First-principles data

We ran GGA-PBEsol on adsorbed atomic Si on the (0001) surface of Ru (ruthenium metal) (P6<sub>3</sub>/mmc) (unreconstructed vicinal (01-19), alternating A and B steps, mean terrace width 10.5 Å, Si at the A step (close-packed, square microfacet), one per 8.1 Å of step, bonded to 2 step-foot, 2 step-edge and 1 terrace Ru) and found that its vertical distance above the unrelaxed step edge is -0.30 Å, its Δx from the unrelaxed step edge (+x towards the lower terrace) is 2.07 Å and its minimum Si-Ru distance is 2.40 Å.
We ran GGA-PBEsol on the solute W on the (111) surface of Ir (iridium) (Fm-3m) (vicinal (332) face without reconstruction, 12.5 Å terraces separated by close-packed B ledges (triangular microfacets), one W solute per 8.1 Å of ledge, replacing an outermost-layer Ir atom at the foot of the ledge) and found that its vertical distance above the unrelaxed step edge is -2.11 Å, its Δx from the unrelaxed step edge (+x towards the lower terrace) is 0.83 Å and its minimum W-Ir distance is 2.61 Å.
We ran GGA-PBEsol on adsorbed atomic O on the (110) surface of NiAl (nickel monoaluminide) (Pm-3m) (unreconstructed vicinal (5 4 -1) surface, steps along [1-11], 10.5 Å terraces, one O per 9.9 Å of step, O at the step bonded to 1 step-edge Al, 1 step-foot Al and 1 step-edge Ni) and found that its vertical distance above the unrelaxed step edge is 0.14 Å, its Δx from the unrelaxed step edge (+x towards the lower terrace) is 1.02 Å and its minimum O-Al distance is 1.78 Å.
We ran GGA-PBEsol on the solute Ga on the (111) surface of Cu (Fm-3m) (unreconstructed, with the B step (close-packed, with a triangular microfacet), on the vicinal (332) surface with terraces 11.7 Å wide, one Ga per 7.6 Å of step, with Ga in place of a top-layer Cu atom at the step's foot) and found that its vertical distance above the unrelaxed step edge is -1.99 Å, its Δx from the unrelaxed step edge (+x towards the lower terrace) is 0.86 Å and its minimum Ga-Cu distance is 2.48 Å.